Simulation summary

Q: What does PBEsol+D3(BJ) give for C2H4N2O2 [P21/c]?
A: The calculated energy gap is 3.57 eV.

Q: What does mBJ give for tetragonal YBiO4 (yttrium bismuth oxide) [I4_1/amd] ((001)-plane biaxial strain: -2.4%)?
A: The calculated energy gap is 2.26 eV.

Q: What does DFT-r2SCAN give for tetragonal SnAs2Se2Te2 [I-4m2] (with the lattice vectors of SnSb2Se2Te2)?
A: The calculated energy gap is 0.00 eV.

Task: estimate the mTASK result for rhombohedral RbCeS2 (rubidium cerium sulfide) [R-3m] ([11-20]–[0001] shear strain: +4.5%).
Answer: calculated energy gap 0.92 eV

Task: estimate the r2SCAN+rVV10 result for tetragonal diiron boride [I4/mcm] ((001)-plane biaxial strain: +1.2%).
Answer: calculated energy gap 0.00 eV
Measurements on unstrained Fe2B (I4/mcm) find a band gap of 0 eV (a metal, no gap).

Q: What does r2SCAN+D3(BJ) give for triclinic CuAs2O6 [P-1] (-2.4% [010] uniaxial strain, lateral dimensions fixed)?
A: The calculated energy gap is 1.62 eV.

Q: What does DFT-HSE06 give for SnHg3Se4 [I-42m] (-1% uniaxial strain along [100])?
A: The calculated energy gap is 0.73 eV.

Task: estimate the PBEsol0 result for monoclinic LaAlCl6 (lanthanum aluminum chloride) [C2] (with the lattice vectors of YAlCl6).
Answer: calculated energy gap 6.55 eV

Q: What does WC give for trigonal NiGe4 (nickel germanide) [P3_121] ((0001)-plane biaxial strain: +2%)?
A: The calculated energy gap is 0.00 eV.

Q: What does DFT (LDA) give for trigonal MoTiS2Se2 [P3m1] (+3% axial strain in the [11-20] direction)?
A: The calculated energy gap is 0.00 eV.

Q: What does vdW-DF give for Ca2Ta2O7 [Fd-3m]?
A: The calculated energy gap is 2.37 eV.

Task: estimate the DFT-HSE06 result for LaHfP2 [R-3m].
Answer: calculated energy gap 0.00 eV